Simulation summary

ZrTa₃Si₄ [No. 25], at 6 gigapascals / DFT (PBEsol) / mean density of states in a window of roughly ±0.2 eV centred on E_F: 0.415 states/eV per atom